Computed values

With r2SCAN on a learned potential's geometries, we obtain for a single O atom inserted into amorphous NbN (mean over cells) (remark: a learned potential made the glass; too high, as those sites weren't relaxed in DFT) a median site energy of the other sites relative to the most stable site of 3.02 eV.